DFT results

At the r2SCAN+D3(BJ) level, a neutral hydrogen interstitial defect in Cu<sub>2</sub>RhMg in P4/mmm (32-atom simulation cell, with respect to the elemental phases) shows a formation enthalpy of -0.38 eV.
According to SCAN, a neutral missing yttrium atom in Mn<sub>2</sub>YGe<sub>2</sub> in I4/mmm (25-atom simulation cell, with respect to the elemental phases) (remark: doubtful: it includes the strain energy of another functional's geometry) has a formation enthalpy of 4.10 eV.
At the DFT-LDA level, a neutral missing scandium atom (site 1 of 3) in Sc<sub>5</sub>S<sub>7</sub> in C2/m (36-atom supercell, Sc-rich conditions) (remark: doubtful: it includes the strain energy of another functional's geometry) shows a formation enthalpy of 4.71 eV.
According to MACE-MPA-0 (machine-learned potential), a neutral Sb vacancy in Ga4PAs2Sb in Pm (32-atom cell, from the pure elements) has a formation enthalpy of 1.80 eV.
At the SevenNet-0 (machine-learned potential) level, a neutral missing cobalt atom in ZnPd<sub>2</sub>CoSc<sub>4</sub> in R-3m (32-atom simulation cell, with respect to the elemental phases) shows a formation enthalpy of 0.78 eV.
According to HSE06 hybrid DFT, a neutral Al vacancy in Ca6Al2O in C2/m (36-atom cell, from the pure elements) (remark: doubtful: it includes the strain energy of another functional's geometry) has a formation enthalpy of 0.97 eV.
At the HSE06 hybrid DFT level, a neutral Ce vacancy in ceria (CeO2) in Fm-3m (48-atom cell, O-rich) (remark: doubtful: it includes the strain energy of another functional's geometry) shows a formation enthalpy of 8.63 eV.
At the PET-OMAD-S+D3(BJ) (machine-learned potential) level, a neutral missing selenium atom (site 8 of 8) in TiZrHf<sub>2</sub>Se<sub>8</sub> in P1 (24-atom simulation cell, with respect to the elemental phases) shows a formation enthalpy of 3.39 eV.
According to PET-MAD-S 1.6 (machine-learned potential), a neutral vanadium antisite on the ruthenium site in Ir<sub>6</sub>RuV in P4/mmm (32-atom simulation cell, with respect to the elemental phases) has a formation enthalpy of -2.05 eV.
At the TM level, a neutral Nb vacancy in Ba2BiNbO6 in I4/m (40-atom cell, from the pure elements) (remark: doubtful: it includes the strain energy of another functional's geometry) shows a formation enthalpy of 10.42 eV.
According to r2SCAN meta-GGA, a neutral oxygen interstitial defect in chromium in Im-3m (32-atom simulation cell, with respect to the elemental phases) has a formation enthalpy of -0.04 eV.
According to rSCAN, a neutral tin antisite on the silicon site (site 3 of 5) in ordered Sn<sub>0.25</sub>Si<sub>0.75</sub> in P-4m2 (24-atom supercell, Sn-rich conditions) (remark: doubtful: it includes the strain energy of another functional's geometry) has a formation enthalpy of 0.52 eV.
At the PET-OMat-S (machine-learned potential) level, a neutral missing cadmium atom in cadmium indium selenide in I-42m (28-atom simulation cell, with respect to the elemental phases) (remark: doubtful: the cell, or its vacuum, may be too small for this result) shows a formation enthalpy of 2.65 eV.
At the HSE06+D3(BJ) level, a neutral S vacancy (site 4 of 4) in WMo3S8 in P-6m2 (48-atom cell, from the pure elements) (remark: doubtful: it includes the strain energy of another functional's geometry) shows a formation enthalpy of 3.86 eV.
According to SevenNet-0+D3(BJ) (machine-learned potential), a neutral W vacancy in WMoS3Se in Imm2 (24-atom cell, from the pure elements) has a formation enthalpy of 3.70 eV.
At the vdW-DF3-opt1 level, a neutral missing barium atom in Rh<sub>2</sub>BaP<sub>2</sub> in I4/mmm (25-atom simulation cell, with respect to the elemental phases) (remark: doubtful: it includes the strain energy of another functional's geometry) shows a formation enthalpy of 2.71 eV.
According to r2SCAN+rVV10, a neutral missing tungsten atom (site 3 of 3) in MoW<sub>3</sub>S<sub>2</sub>Te<sub>6</sub> in Pmm2 (24-atom simulation cell, with respect to the elemental phases) has a formation enthalpy of 2.38 eV.
At the r2SCAN meta-GGA level, a neutral copper interstitial defect in NbTeBr<sub>3</sub> in P2/c (40-atom simulation cell, with respect to the elemental phases) (remark: doubtful: it includes the strain energy of another functional's geometry) shows a formation enthalpy of 0.85 eV.
According to DFT (PBEsol), a neutral Hf vacancy (11-fold site) in Hf6CuAs2 in P31m (27-atom cell, from the pure elements) has a formation enthalpy of 3.06 eV.
At the HSE06 hybrid DFT level, a neutral sulfur antisite on the tellurium site (next to 2 Be) in Hg<sub>2</sub>Be<sub>2</sub>STe<sub>3</sub> in Pmm2 (32-atom simulation cell, with respect to the elemental phases) (remark: doubtful: it includes the strain energy of another functional's geometry) shows a formation enthalpy of -0.35 eV.
According to DFT (PBEsol), a neutral missing tantalum atom in Ta<sub>2</sub>Ba<sub>3</sub>O<sub>7</sub> in I4/mmm (24-atom simulation cell, with respect to the elemental phases) has a formation enthalpy of 4.78 eV.
At the PET-OMat-S (machine-learned potential) level, a neutral magnesium antisite on the tellurium site in Mg<sub>2</sub>TeO<sub>5</sub> in C2/c (48-atom simulation cell, with respect to the elemental phases) shows a formation enthalpy of 3.41 eV.
According to PET-OMat-S (machine-learned potential), a neutral Al vacancy (next to 6 Al, 2 Co and 6 Ru) in RuCoAl2 in Pmm2 (24-atom cell, from the pure elements) has a formation enthalpy of 4.06 eV.
According to BEEF-vdW, a neutral Ru vacancy in Mo2RuNiSi2 in R3m (24-atom cell, from the pure elements) (remark: doubtful: it includes the strain energy of another functional's geometry) has a formation enthalpy of 0.39 eV.
According to DFT (PBEsol), a neutral beryllium interstitial in V<sub>2</sub>BeO<sub>6</sub> in C2 (36-atom simulation cell, with respect to the elemental phases) has a formation enthalpy of -2.68 eV.
At the r2SCAN meta-GGA level, a neutral Nb interstitial in Lu2AlNbO7 in Cm (33-atom cell, from the pure elements) shows a formation enthalpy of 4.03 eV.
According to PET-MAD-S 1.6 (machine-learned potential), a neutral missing aluminum atom (14-fold site) in Al<sub>3</sub>Ni<sub>2</sub>V in P4/mmm (24-atom simulation cell, with respect to the elemental phases) has a formation enthalpy of 2.25 eV.
According to OFR2, a neutral magnesium antisite on the gallium site (site 1 of 2) in Ga<sub>6</sub>ZrMg in P4/mmm (32-atom simulation cell, with respect to the elemental phases) (remark: doubtful: it includes the strain energy of another functional's geometry) has a formation enthalpy of -0.03 eV.
At the r2SCAN meta-GGA level, a neutral gallium antisite on the tin site (site 2 of 2) in Sn<sub>2</sub>GaPd<sub>9</sub> in I4mm (24-atom simulation cell, with respect to the elemental phases) shows a formation enthalpy of -0.09 eV.
At the DFT-LDA level, a neutral aluminum antisite on the iridium site in Al<sub>4</sub>Ni<sub>2</sub>CoIr in I4mm (32-atom simulation cell, with respect to the elemental phases) (remark: doubtful: it includes the strain energy of another functional's geometry) shows a formation enthalpy of 2.13 eV.
At the DFT (PBEsol) level, a neutral sulfur antisite on the phosphorus site in RbPS<sub>3</sub> in Immm (40-atom simulation cell, with respect to the elemental phases) shows a formation enthalpy of 2.59 eV.
According to PET-MAD-S 1.6 (machine-learned potential), a neutral missing aluminum atom in Al<sub>3</sub>RhHf<sub>2</sub> in R-3m (24-atom simulation cell, with respect to the elemental phases) has a formation enthalpy of 2.74 eV.